Computed values

Formula, Theory, Calculated band gap E_g [eV]
L12 NbIr3, HSE06, 0.00